Simulation summary

hexagonal zirconium diboride (P6/mmm), gold diffusion by exchange with a vacancy, replacing zirconium, with a zirconium-site vacancy as its partner by PBEsol on r²SCAN geometries (remark: not checked against measurements; activation energies built on it missed their lab check) -> migration barrier (within the (001) plane) 4.86 eV, upper bound on the migration barrier (in all three dimensions) 8.45 eV, top of the highest hop in which the guest moves (above the lowest guest-vacancy pair) 4.86 eV
diffusion of the pair of substitutional Al and a vacancy on Si sites along the Σ5 (310)[001] symmetric tilt grain boundary in fluorite CoSi2 by PBEsol (remark: not checked against measurements; a lower path may exist) -> migration barrier (along [001]) 2.06 eV, migration barrier (along [1-30]) 2.06 eV, migration barrier in the easiest direction minus the bulk's 0.21 eV, migration barrier in the easiest direction minus the bulk's, plus the segregation energy -1.68 eV
diffusion of the pair of substitutional S and a vacancy on Si sites along the (112)[1-10] symmetric tilt grain boundary in C11b WSi2 by RPBE (remark: not checked against measurements) -> migration barrier (along [1-10]) 2.15 eV, migration barrier (along [11-1]) 3.00 eV, migration barrier in the easiest direction minus the bulk's 0.99 eV, migration barrier in the easiest direction minus the bulk's, plus the segregation energy -1.13 eV
cubic trinickel silicide (Pm-3m), diffusion of interstitial osmium by r²SCAN (remark: not checked against measurements; a lower path may be missing) -> migration barrier (within the (010) plane) 1.27 eV, migration barrier (in all three dimensions) 1.46 eV, solution energy at the highest saddle (against bulk Os) 6.14 eV
hexagonal AlTi2C (P6_3/mmc), diffusion of interstitial zinc by optB86b-vdW on r²SCAN geometries (remark: not checked against measurements) -> migration barrier (within the (001) plane) 0.32 eV, upper bound on the migration barrier (in all three dimensions) 6.94 eV, solution energy at the highest saddle (against bulk Zn) 0.80 eV
cubic niobium monocarbide (Fm-3m), vanadium diffusion by exchange with a vacancy, replacing niobium, with a niobium-site vacancy as its partner by r²SCAN (remark: not checked against measurements; activation energies built on it missed their lab check) -> migration barrier (in all three dimensions) 4.48 eV, top of the highest hop in which the guest moves (above the lowest guest-vacancy pair) 3.60 eV
diffusion of the pair of substitutional Cu and a vacancy on Ru sites along the Σ7 (321)[-111] symmetric tilt grain boundary in CsCl-type RuAl by r²SCAN (remark: not checked against measurements) -> migration barrier (along [-111]) 2.98 eV, migration barrier (along [1-45]) 2.98 eV, migration barrier in the easiest direction minus the bulk's 0.71 eV, migration barrier in the easiest direction minus the bulk's, plus the segregation energy -0.72 eV
diffusion of the interstitial H along the coincidence interface of Al-terminated θ-CuAl2(001) with two sheets of graphene, 3:20 surface unit cell match, twist angle 15°, graphene strain 3.5% and -0.4% by r²SCAN+rVV10 (remark: the same calculation in r2SCAN missed its lab check; an idealized interface) -> migration barrier (along [010]) 0.61 eV, migration barrier (along [-100]) 0.61 eV, migration barrier in the easiest direction minus the bulk's 0.54 eV, migration barrier in the easiest direction minus the bulk's, plus the segregation energy -0.01 eV